First-principles data

We ran r2SCAN on an O atom (bonded to 2 Ga and 1 Zn; 3.34 Å from the defect) at interstitial H (charge -1; as a hydroxyl; nearest metals Zn at 2.4 Å, Zn at 2.5 Å, Ga at 2.8 Å, Ga at 2.9 Å and Zn at 2.9 Å) in amorphous phase of In-Ga-Zn-O with 1:3:6 cation stoichiometry (remark: not checked against measurements; a learned potential made the glass; it may ionize in a larger cell; metals trap two of the electrons, and in HSE06 such forms are almost never as stable as charge +1; without the cell's charged background, about 0.2 eV higher per unit of positive charge; with the core hole its sign may differ) and found that its initial-state O 1s core-level binding energy shift relative to the O average in the defect-free film is -0.20 eV and its initial-state O 1s core-level binding energy shift relative to the same atom in the defect-free structure is 0.05 eV. We ran rev-vdW-DF2 on the band of the antisymmetric C-H stretch of CH3 bonded to N (the lower in wavenumber of 2 such; 2 modes per cell) at the reacting site after the step O-H* + SiMe2(NMe2)2 → O-SiMe(NMe2)2* + CH4 on α-cristobalite SiO2(101) surface with 4.9 single silanol groups per nm² (1.6 nm² supercell) (remark: not checked against measurements; the product may have lower forms) and found that its infrared intensity I⊥ (per cell, field perpendicular to the surface plane) is 5.0 km/mol. We ran B2GP-PLYP-D3(BJ)//ωB97X-D3(BJ) on the electron-impact fragmentation of TeOCl2 gas into the cation TeCl2⁺ and the atomic anion O⁻ (remark: not checked against measurements) and found that its thermochemical threshold at 0 K is 11.09 eV. We ran r2SCAN on interstitial O (O_i) in c-indium sesquioxide (charge +1, C1 symmetry, local vibrational mode: the only one, mainly a stretch of O-O) and found that its mode kinetic energy fraction on the defect O is 0.50, its normalised kinetic energy distribution (KED) weight in the mode for a neighbouring O atom 1.36 Å away from the defect's O is 0.49 and its displacement angle θ relative to ⟨110⟩ (defect O) is 16 degrees. When the reaction HfI4 → HfI3* + I* on amorphous HfO2 with 6.7×10¹⁴ OH/cm² (1.19 nm² surface unit cell) is calculated with r2SCAN+rVV10 (remark: one patch of a glass that a learned potential made), the Bader net atomic charge of the reacting O at the saddle point is -1.32 e and the Bader net atomic charge of the reacting I at the saddle point is -0.70 e. When P–O bond cleavage in PO(OH)2-OSi(OH)3 (a cluster model of phosphosilicate glass) by HF2⁻ in aqueous solution (3 additional explicit water molecules, 1 M etchant, associative mechanism) is calculated with PBE0-D3(BJ)/SMD//B3LYP-D4 (remark: this method missed its lab check), the maximum Gibbs energy rise from the reactants or any minimum to a later transition state at 25 °C is 114.8 kJ mol⁻¹ and the log10 of the Eyring rate constant per bond (s⁻¹) at 25 °C and 1 M etchant is -7.3. When a free-standing (010) film of 6 cation layers cut from monoclinic (P21/c) ZrO2 (with 3 H2O taken up on each face per 27 Å² cell) is calculated with HSE06 on r2SCAN+rVV10 geometries (remark: the same calculation in r2SCAN+rVV10 missed its lab check), the E_surf (mean of both faces, relative to the crystal and free H2O at 0 K) is -0.4 J m⁻² and the binding energy per adsorbed H2O relative to the pristine film (negative for favorable binding) is -0.938 eV. When Pca2_1 ZrO2:(Al,Ge) with 12.5% Al and 6.25% Ge on the cation sublattice and 3.12% charge-compensating V_O on the O sublattice (zero stress, single Zr26Al4Ge2O62 SQS, single domain, axis 1 ∥ long axis, axis 3 ∥ P (fluorite reference)) is calculated with r2SCAN (remark: not checked against measurements; the polar phase is strongly distorted), the piezoelectric modulus e33 is -1.78 C/m², the piezoelectric modulus e31 is -2.02 C/m², the piezoelectric modulus e32 is -1.44 C/m², the piezoelectric modulus e15 is 0.08 C/m² and the piezoelectric modulus e24 is 0.55 C/m². When a C atom (in C2H4O2; bonded to 3 H and C) of reacted acetic acid (inserted into a surface Si-Si bond) on Si(100)-(2×1) with every dimer capped by one NH2 and one H, the NH2 groups aligned on one side of the row (adsorbed at an areal density of 0.85/nm²) is calculated with r2SCAN ΔSCF on r2SCAN+rVV10 geometries (remark: other products may be lower), the C 1s core-electron binding energy (CEBE) from the adsorbate-free substrate's vacuum level on a scale anchored to one measured line is 289.31 eV. We ran RPBE ΔSCF on r2SCAN+rVV10 geometries on an O atom (bonded to C, and to 2 W of the surface; one of 2 alike) of intact adsorbed tricarbonyl(2,3-dimethylbutadiene)ruthenium on adsorbate-free W(110) (adsorbed at an areal density of 0.88/nm²) (remark: not checked against measurements; at best metastable, as a reacted form is lower) and found that its O 1s binding energy shift vs. C-bonded O in gaseous Ru(dmbd)(CO)3 after adding the work function of the surface without the adsorbate is -2.85 eV. When the reaction SiH2Cl2* → SiH2Cl* + Cl* on Si/Ti-terminated Ti5Si3(0001) is calculated with rev-vdW-DF2 (remark: not checked against measurements; the program warned about an electronic state), the reaction energy for separately adsorbed reactants and products is -1.69 eV. We ran r2SCAN on a free-standing 0.71 nm thick (111) film of scandium trialuminide (Al3Sc) [Pm-3m, no. 221] (3 atomic planes, ordered array of 3.5 N adatoms per nm² on the upper surface, at 300 K, current flow in the [1-21] direction) (remark: not checked against measurements; for the clean film: very sensitive to the Fermi level) and found that its ballistic conductance normalized to the clean-film value in the same crystallographic direction is 1.48. We ran optB88-vdW//rev-vdW-DF2 on the reaction 2 Co(CH2CHCH2)(CO)3(g) + 9 AlH3(N(CH3)3)(g) → Co2Al9(s) + 9 N(CH3)3(g) + 2 CH3CHCH2(g) + 6 CO(g) + 25/2 H2(g) (remark: this method missed its lab check, putting depositions too far uphill) and found that its ZPE-uncorrected reaction energy (electronic energies only) is 2.09 eV, its reaction free energy at 200 °C with each gas at 1 bar is -9.71 eV, its reaction free energy at 300 °C with each gas at 1 bar is -12.00 eV and its reaction free energy at 400 °C with each gas at 1 bar is -14.30 eV. When electron-impact ion-pair formation from gas-phase B(SiH3)3 yielding B(SiH3)2⁺ and SiH3⁻ is calculated with B2GP-PLYP-D3(BJ)//ωB97X-D3(BJ) (remark: not checked against measurements), the thermochemical threshold at 0 K is 9.41 eV. When the reaction 11 AlH3(N(CH3)3)(g) + RuF5(g) → RuAl6(s) + 5 AlF(g) + 11 N(CH3)3(g) + 33/2 H2(g) is calculated with ωB97M-V with measured sublimation enthalpies and rev-vdW-DF2's formation energy of the solid (remark: this method missed its lab check), the ΔH(298 K) of reaction is -6.25 eV. When the (10-11) face of niobium disilicide (NbSi2) [P6422, no. 181] (outer planes as cut: NbSi/Nb/NbSi/Si at depths of 0.0/0.6/1.2/1.7 Å) is calculated with r2SCAN+rVV10//rev-vdW-DF2 (remark: not checked against measurements), the E_surf (at mid-range chemical potentials) is 2.9 J m⁻². We ran scalar-relativistic r2SCAN on a pair of neutral Zn and Ba atoms in vacuum (lowest electronic state found, classical scattering, repulsive part of the potential, Zn projectile on a stationary Ba target, lab-frame energy) (remark: not checked against measurements) and found that its nuclear stopping cross-section Sn(E) at E = 148 eV is 299 eV Å², its nuclear stopping cross-section Sn(E) at E = 443 eV is 560 eV Å², its nuclear stopping cross-section Sn(E) at E = 1476 eV is 1050 eV Å² and its nuclear stopping cross-section Sn(E) at E = 4428 eV is 1670 eV Å². When Ni on Mg's site in MgO [Fm-3m] (neutral, 2 unpaired electrons, 1e20 defects/cm³) is calculated with HSE06 (partly with r2SCAN force constants) + T-matrix and Boltzmann transport (remark: the same calculation in r2SCAN missed its lab check; leaves out scattering by the defect's spin or reorientation), the loss of lattice thermal conductivity (LTC) at 300 K is 14 % and the extra thermal resistivity at T = 300 K is 3.0 m K/kW. We ran r2SCAN+rVV10 on single Mn atom on freestanding monolayer 1H-WSe2 with a V_W defect (remark: not checked against measurements; leaving the opening costs more; this method shows no barrier at that structure) and found that its through-layer migration barrier for an atom landing on the upper face, relative to its landing site is -0.01 eV and its ΔE‡ for upward passage through the sheet, relative to the landing site on the lower face is -0.01 eV. When the reaction HfCl4 → HfCl3* + Cl* at a full inhibitor layer of 2,2,6,6-tetramethyl-3,5-heptanedione (enol) (bound by Hthd → C11H19O2* + ½ H2; 1.9 per nm²), less one molecule per cell, on bare Ru(0001) (1.57 nm² cell, gas at 10 Pa) is calculated with transition-state theory on r2SCAN+rVV10 (remark: not checked against measurements; the product can fall back, so it assumes a further step that takes 1 s; with estimated vibrations), the log10 of the net turnover frequency in s⁻¹ at 150 °C, neglecting competing reactions is -1.5, the log10 of the net turnover frequency in s⁻¹ at 250 °C, neglecting competing reactions is -1.1 and the log10 of the net turnover frequency in s⁻¹ at 350 °C, neglecting competing reactions is -0.8. We ran r2SCAN on an In atom (bonded to 5 O; 2.62 Å from the defect) at interstitial H (charge -1; as H on metal; nearest metals In at 1.8 Å, Zn at 2.1 Å, In at 2.6 Å, Zn at 2.8 Å and In at 3.0 Å) in amorphous phase of In-Ga-Zn-O with 4:1:1 cation stoichiometry (remark: such values missed their lab check, which had only other elements; a learned potential made the glass; usually not the lowest form at this charge) and found that its C_Q (e²qQ/h) of ¹¹⁵In is 156 MHz and its quadrupolar asymmetry parameter ηQ is 0.61. We ran PBE0-D3(BJ)/SMD//B3LYP-D4 on the aqueous cleavage of the Si-O bond of Si(CH3)2(CH2OC(O)(C(CH3)(=CH2)))-OCH3 by acid hydrolysis with H3O⁺ (3 further explicit waters, etchant at 1 mol/L, associative path) (remark: this method missed its lab check) and found that its Gibbs energy change ΔG for forming the prereaction complex from the separated reactants at 25 °C is 13.9 kJ mol⁻¹, its Gibbs free energy of the first transition state (Si-O bond formation and H transfer) relative to the separated reactants at 25 °C is 60.7 kJ mol⁻¹, its G_rel of the intermediate (adduct, 25 °C, separated reactants as reference) is 59.4 kJ mol⁻¹, its Gibbs free energy of TS2 (Si–O bond cleavage with H transfer) relative to the separated reactants at 25 °C is 58.7 kJ mol⁻¹ and its G_rel of the product complex (25 °C, reference: infinitely separated reactants) is 11.9 kJ mol⁻¹. When the As–F complex (As_N–F_N) in gallium(III) nitride (GaN) (charge +2, atom: F with 4 Ga at 2.14 to 2.28 Å, part of the defect) is calculated with r2SCAN ΔSCF (remark: such values missed their lab check, which had only other elements), the F 1s XPS chemical shift vs. F on the N site (q = +2) is -0.15 eV, the initial-state component of the F 1s XPS chemical shift, referenced to fluorine substituting for nitrogen in the +2 charge state is -0.10 eV and the final-state screening term in ΔEB(F 1s) relative to F_N(q = +2) is -0.05 eV. When a Zn atom (bonded to 4 O; 2.92 Å from the defect) at interstitial H (charge -1; as a hydroxyl; nearest metals Ga at 2.3 Å, Zn at 2.6 Å, Ga at 2.7 Å, Zn at 2.9 Å and Zn at 3.3 Å) in amorphous phase of In-Ga-Zn-O with 1:3:2 cation stoichiometry is calculated with LAK on r2SCAN geometries (remark: such values missed their lab check; a learned potential made the glass; metals trap two of the electrons, and in HSE06 such forms are almost never as stable as charge +1), the ⁶⁷Zn NQCC (C_Q) is 16.6 MHz.